Calculated properties

Task: estimate the LDA (VWN) result for IrPt (P4/nmm).
Answer: DOS within ~0.2 eV of EF 1.120 states/eV per atom and average band velocity magnitude at EF 4.533 10⁵ m/s